compound, system, method, remark, "ETS(covered) − ETS(clean), both relative to the gas phase [eV]"
reaction N2H4* → 2 NH2* on Ir(211) precovered with 1.6 (MeCp) per nm², A = 1.82 nm², r2SCAN+rVV10//rev-vdW-DF2, the same calculation in rev-vdW-DF2 missed its lab check on clean surfaces' barriers; the clean surface's cell may differ in width, 0.44
dissociation of adsorbed CH₃OH to adsorbed CH₂OH and H on Rh(111) with 1.3 preadsorbed acetylacetonate ligands per nm², "1.57 nm² cell, acac: acetylacetonate", r2SCAN+rVV10//rev-vdW-DF2, the same calculation in rev-vdW-DF2 missed its lab check on clean surfaces' barriers; the slab's lower magnetic state isn't used; the clean surface's cell may differ in width, -0.24
the reaction Ru(cymene)(chd)* + O* → Ru(cyclo[C(C(CH3)2)CHCHC(CH3)CHCH])(chd)* + OH* on Ru(0001) precovered with 7.5 O per nm², "1.59 nm² cell, chd: 1,3-cyclohexadiene, cymene: p-cymene", optB88-vdW//rev-vdW-DF2, the same calculation in rev-vdW-DF2 missed its lab check on clean surfaces' barriers; it binds differently on the clean surface; the clean surface's cell may differ in width, 0.36
reaction Ni(Me-amd)2* + H* → Ni(Me-amd)* + HMe-amd* on Ni/Si-terminated NiSi(111) precovered with 2.6 H per nm², "1.54 nm² cell, HMe-amd: N,N'-dimethylacetamidine, Me-amd: N,N'-dimethylacetamidinate", RPBE//rev-vdW-DF2, the clean surface's cell may differ in width, 0.49